Calculated properties

At the r2SCAN meta-GGA level, V6Cr5Mn in Immm shows an elastic stiffness C11 of 211 GPa, an elastic stiffness C12 of 60.0 GPa, an elastic stiffness C13 of 121 GPa, an elastic stiffness C22 of 271 GPa, an elastic stiffness C23 of 60.9 GPa and an elastic stiffness C33 of 211 GPa.